Computed values

With DFT (LDA), we obtain for polar orthorhombic (Pca21) ZrO2 with Sr on 6.25% of the cation sites and compensating vacancies on 3.12% of the O sites, with the dopants filling adjacent cation planes in turn, normal to the polar phase's c axis (stress-free, Zr30Sr2O62 cell, lowest unconstrained path found for polarization reversal in 32 formula units) (remark: not checked against measurements) an activation barrier for ferroelectric switching of 53.4 meV per formula unit.

With DFT (LDA), we obtain for strontium-doped ZrO₂ in the polar Pca2_1 phase, Sr on 3.12% of cation sites with compensating V_O on 1.56% of O sites ((001) film, εxx = εyy = -1%, single SQS cell (Zr₃₁SrO₆₃), lowest unconstrained switching pathway found, 32 f.u. switched) (remark: not checked against measurements) an activation barrier for ferroelectric switching of 29.9 meV per formula unit.

With r²SCAN+rVV10, we obtain for polar orthorhombic (Pca21) Hf0.5Zr0.5O2 ((001) film at +2% biaxial strain, one quasi-random Hf16Zr16O64 cell, uniform polarization reversal with the polar and spacer layers swapping roles) (remark: not checked against measurements; the path passes a structure below both polar states) an activation barrier for ferroelectric switching of 20.4 meV per formula unit.

Calculations on scandium-doped Hf₀.₅Zr₀.₅O₂ in the polar Pca2_1 phase, Sc on 6.25% of cation sites with compensating V_O on 1.56% of O sites ((111) film, εxx = εyy = -2%, single SQS cell (Hf₁₅Zr₁₅Sc₂O₆₃), lowest unconstrained switching pathway found, 32 f.u. switched) with DFT-PBEsol (remark: not checked against measurements) yield an activation barrier for ferroelectric switching of 25.9 meV per formula unit.

Calculations on dysprosium-doped HfO₂ in the polar Pca2_1 phase, Dy on 12.5% of cation sites with compensating V_O on 3.12% of O sites (zero stress, single Hf₂₈Dy₄O₆₂ SQS, homogeneous polarization switching via Pbcm, O ions crossing the cation planes) with DFT (LDA) (remark: not checked against measurements) yield an activation barrier for ferroelectric switching of 176.4 meV per formula unit, an energy offset of the reversed-polarization state from the starting state, without dopant migration of 21.8 meV per formula unit and a half of the polarisation reversal 2P_s along the c-axis of 70.5 μC cm⁻².

Calculations on ZrO₂ (Pca2₁) doped with Sn at 3.12% of the cation sublattice (no applied stress, Zr₃₁SnO₆₄ quasirandom supercell (one configuration), homogeneous reversal via polar-spacer layer interchange) with DFT-PBEsol (remark: not checked against measurements; another path to the same state is lower) yield an activation barrier for ferroelectric switching of 96.2 meV per formula unit.

Calculations on GaN (wurtzite), La content 8.33% of cation sites ((0001) film, -3% biaxial strain, Ga₄₄La₄N₄₈ SQS cell, homogeneous polarization switching via the h-BN-like structure) with DFT (LDA) (remark: not checked against measurements) yield an activation barrier for ferroelectric switching of 561.6 meV per formula unit, an energy offset of the reversed-polarization state from the starting state, without dopant migration of 0.6 meV per formula unit and a half of the polarisation reversal 2P_s along the c-axis of 142.5 μC cm⁻².

Calculations on GaN (wurtzite), Sc content 25% of cation sites ((0001) film, εxx = εyy = +2%, single SQS cell (Ga₃₆Sc₁₂N₄₈), lowest unconstrained switching pathway found, 48 f.u. switched) with DFT-r2SCAN (remark: not checked against measurements) yield an activation barrier for ferroelectric switching of 80.3 meV per formula unit.

Calculations on polar orthorhombic (Pca21) HfO2 with Al on 18.8% of the cation sites and compensating vacancies on 4.69% of the O sites (stress-free, one quasi-random Hf26Al6O61 cell, lowest unconstrained path found for polarization reversal in 32 formula units) with r²SCAN+rVV10 (remark: not checked against measurements; the polar phase is strongly distorted) yield an activation barrier for ferroelectric switching of 6.8 meV per formula unit.

With r²SCAN+rVV10, we obtain for aluminum-doped HfO₂ in the polar Pca2_1 phase, Al on 6.25% of cation sites with compensating V_O on 1.56% of O sites ((001) film, εxx = εyy = -1%, single SQS cell (Hf₃₀Al₂O₆₃), lowest unconstrained switching pathway found, 32 f.u. switched) (remark: not checked against measurements; the path passes a structure below both polar states) an activation barrier for ferroelectric switching of 39.2 meV per formula unit.

With HSE06 on r²SCAN+rVV10 geometries, we obtain for Gd/Nb co-substituted Pca2₁ ZrO₂ (Gd on 6.25% of cation sites, Nb on 6.25% of cation sites) (stress-free, one Zr₂₈Gd₂Nb₂O₆₄ SQS, homogeneous ferroelectric reversal along the tetragonal-mediated path) (remark: not checked against measurements) an activation barrier for ferroelectric switching of 25.6 meV per formula unit.

Calculations on polar orthorhombic (Pca21) Hf0.5Zr0.5O2 with N on 3.12% of the anion sites and compensating vacancies on 1.56% of the O sites (stress-free, one quasi-random Hf16Zr16O61N2 cell, uniform polarization reversal through the tetragonal structure) with HSE06 on r²SCAN+rVV10 geometries (remark: not checked against measurements) yield an activation barrier for ferroelectric switching of 49.3 meV per formula unit.

With DFT (LDA), we obtain for ZrO₂ (Pca2₁) doped with Ce at 6.25% of the cation sublattice (uniform switching with polar-spacer interchange, (111) film, ε_biax = -3%, one quasirandom Zr₃₀Ce₂O₆₄ cell) (remark: not checked against measurements) an activation barrier for ferroelectric switching of 7.9 meV per formula unit, an energy offset of the reversed-polarization state from the starting state, without dopant migration of 0.0 meV per formula unit and a half of the polarisation reversal 2P_s along the c-axis of 56.2 μC cm⁻².

With DFT (LDA), we obtain for yttrium-doped Hf₀.₅Zr₀.₅O₂ in the polar Pca2_1 phase, Y on 6.25% of cation sites with compensating V_O on 1.56% of O sites (uniform switching with polar-spacer interchange, (001) film, ε_biax = -2%, one quasirandom Hf₁₅Zr₁₅Y₂O₆₃ cell) (remark: not checked against measurements) an activation barrier for ferroelectric switching of 43.4 meV per formula unit, an energy offset of the reversed-polarization state from the starting state, without dopant migration of 24.3 meV per formula unit and a half of the polarisation reversal 2P_s along the c-axis of 55.5 μC cm⁻².

Calculations on AlN (wurtzite), Zn content 8.33% and Zr content 8.33% of cation sites (zero stress, single Al₄₀Zn₄Zr₄N₄₈ SQS, lowest-energy unconstrained switching path found, 48 f.u. reversed) with r²SCAN+rVV10 (remark: not checked against measurements) yield an activation barrier for ferroelectric switching of 85.4 meV per formula unit.

Calculations on polar orthorhombic (Pca21) HfO2 with Y on 3.12% of the cation sites and F on 1.56% of the anion sites (stress-free, one quasi-random Hf31YO63F cell, lowest unconstrained path found for polarization reversal in 32 formula units) with DFT (LDA) (remark: not checked against measurements) yield an activation barrier for ferroelectric switching of 57.2 meV per formula unit.

Calculations on bismuth-doped ZrO₂ in the polar Pca2_1 phase, Bi on 12.5% of cation sites with compensating V_O on 3.12% of O sites (zero stress, single Zr₂₈Bi₄O₆₂ SQS, homogeneous polarization switching via Pbcm, O ions crossing the cation planes) with DFT-PBEsol (remark: not checked against measurements) yield an activation barrier for ferroelectric switching of 145.0 meV per formula unit, an energy offset of the reversed-polarization state from the starting state, without dopant migration of 24.4 meV per formula unit and a half of the polarisation reversal 2P_s along the c-axis of 70.2 μC cm⁻².

With r²SCAN+rVV10, we obtain for GaN (wurtzite), Lu content 16.7% of cation sites ((0001) film, -3% biaxial strain, Ga₄₀Lu₈N₄₈ SQS cell, homogeneous polarization switching via the h-BN-like structure) (remark: not checked against measurements) an activation barrier for ferroelectric switching of 578.9 meV per formula unit, an energy offset of the reversed-polarization state from the starting state, without dopant migration of 2.6 meV per formula unit and a half of the polarisation reversal 2P_s along the c-axis of 136.9 μC cm⁻².

With DFT-r2SCAN, we obtain for ZnO in the wurtzite structure ((0001) film, +2% biaxial strain, homogeneous polarization switching via the h-BN-like structure) (remark: not checked against measurements) an activation barrier for ferroelectric switching of 154.7 meV per formula unit.

With HSE06 on r²SCAN+rVV10 geometries, we obtain for non-centrosymmetric orthorhombic HfO₂ (Pca2_1) with a cation-site Y fraction of 12.5%, a compensating O-site vacancy fraction of 3.12% and the dopants filling neighbouring cation sheets one at a time perpendicular to the a direction (zero stress, Hf₂₈Y₄O₆₂ supercell, lowest-energy unconstrained polarization switching path found for 32 formula units) (remark: not checked against measurements) an activation barrier for ferroelectric switching of 42.4 meV per formula unit.

Calculations on wurtzite GaN with Lu on 8.33% of the cation sites ((0001) film at -1% biaxial strain, one quasi-random Ga44Lu4N48 cell, lowest unconstrained path found for polarization reversal in 48 formula units) with HSE06 on r²SCAN+rVV10 geometries (remark: not checked against measurements) yield an activation barrier for ferroelectric switching of 101.9 meV per formula unit.

With r²SCAN+rVV10, we obtain for gallium-doped Hf₀.₅Zr₀.₅O₂ in the polar Pca2_1 phase, Ga on 6.25% of cation sites with compensating V_O on 1.56% of O sites ((001) film, εxx = εyy = +1%, single SQS cell (Hf₁₅Zr₁₅Ga₂O₆₃), lowest unconstrained switching pathway found, 32 f.u. switched) (remark: not checked against measurements; the path passes a structure below both polar states) an activation barrier for ferroelectric switching of 21.9 meV per formula unit.

With DFT-r2SCAN, we obtain for AlN (wurtzite), Mg content 16.7% and Ti content 16.7% of cation sites (zero stress, single Al₃₂Mg₈Ti₈N₄₈ SQS, lowest-energy unconstrained switching path found, 48 f.u. reversed) (remark: not checked against measurements) an activation barrier for ferroelectric switching of 64.8 meV per formula unit.

With DFT-PBEsol, we obtain for AlN (wurtzite), Dy content 16.7% of cation sites (zero stress, single Al₄₀Dy₈N₄₈ SQS, lowest-energy unconstrained switching path found, 48 f.u. reversed) (remark: not checked against measurements) an activation barrier for ferroelectric switching of 63.6 meV per formula unit.

Calculations on ZrO₂, polar orthorhombic phase (Pca21) ((111) film, ε_biax = -1%, homogeneous ferroelectric switching, oxygen-crossing path, Pbcm intermediate structure) with HSE06 on r²SCAN+rVV10 geometries (remark: not checked against measurements) yield an activation barrier for ferroelectric switching of 157.8 meV per formula unit.

With r²SCAN+rVV10, we obtain for HfO₂, polar orthorhombic phase (Pca21) (-3% biaxially strained (111) film, homogeneous polarization reversal along the T-phase path) (remark: not checked against measurements; the tetragonal structure is distorted) an activation barrier for ferroelectric switching of 49.3 meV per formula unit, a half of the polarisation reversal 2P_s along the c-axis of 60.0 μC cm⁻² and an out-of-plane spontaneous polarization of 36.2 μC cm⁻².

Calculations on orthorhombic Pca2₁ HfO₂ with Zr on 75% of cation sites, the dopants ordered in consecutive neighbouring cation planes perpendicular to the polar phase's a axis (uniform P → −P switching, O through the cation planes via Pbcm, unstressed Zr₂₄Hf₈O₆₄ cell) with DFT-PBEsol (remark: not checked against measurements) yield an activation barrier for ferroelectric switching of 143.5 meV per formula unit, an energy offset of the reversed-polarization state from the starting state, without dopant migration of 0.0 meV per formula unit and a half of the polarisation reversal 2P_s along the c-axis of 66.5 μC cm⁻².

Calculations on Hf₀.₅Zr₀.₅O₂ (Pca2₁) doped with Ti at 12.5% of the cation sublattice (no applied stress, Hf₁₄Zr₁₄Ti₄O₆₄ quasirandom supercell (one configuration), homogeneous reversal via polar-spacer layer interchange) with HSE06 on r²SCAN+rVV10 geometries (remark: not checked against measurements; may be too low, as this method's own top may lie elsewhere; another path to the same state is lower) yield an activation barrier for ferroelectric switching of 10.2 meV per formula unit.

With DFT-PBEsol, we obtain for aluminum-doped Hf₀.₅Zr₀.₅O₂ in the polar Pca2_1 phase, Al on 6.25% of cation sites with compensating V_O on 1.56% of O sites (uniform switching with polar-spacer interchange, (001) film, ε_biax = -3%, one quasirandom Hf₁₅Zr₁₅Al₂O₆₃ cell) (remark: not checked against measurements) an activation barrier for ferroelectric switching of 51.4 meV per formula unit, an energy offset of the reversed-polarization state from the starting state, without dopant migration of 35.4 meV per formula unit and a half of the polarisation reversal 2P_s along the c-axis of 53.4 μC cm⁻².

Calculations on gadolinium-doped Hf₀.₅Zr₀.₅O₂ in the polar Pca2_1 phase, Gd on 12.5% of cation sites with compensating V_O on 3.12% of O sites (zero stress, single Hf₁₄Zr₁₄Gd₄O₆₂ SQS, homogeneous polarization switching via Pbcm, O ions crossing the cation planes) with r²SCAN+rVV10 (remark: not checked against measurements) yield an activation barrier for ferroelectric switching of 163.7 meV per formula unit, an energy offset of the reversed-polarization state from the starting state, without dopant migration of 26.0 meV per formula unit and a half of the polarisation reversal 2P_s along the c-axis of 69.7 μC cm⁻².

With DFT-r2SCAN, we obtain for wurtzite GaN with Sc on 41.7% of the cation sites ((0001) film at 0% biaxial strain, one quasi-random Ga28Sc20N48 cell, lowest unconstrained path found for polarization reversal in 48 formula units) (remark: not checked against measurements) an activation barrier for ferroelectric switching of 70.4 meV per formula unit.

Calculations on AlN (wurtzite), Lu content 41.7% of cation sites (σ = 0, Al₂₈Lu₂₀N₄₈ SQS (one configuration), homogeneous P reversal, wurtzite → h-BN-like → inverted wurtzite) with DFT-PBEsol (remark: not checked against measurements) yield an activation barrier for ferroelectric switching of 97.6 meV per formula unit, an energy offset of the reversed-polarization state from the starting state, without dopant migration of -5.3 meV per formula unit and a half of the polarisation reversal 2P_s along the c-axis of 101.9 μC cm⁻².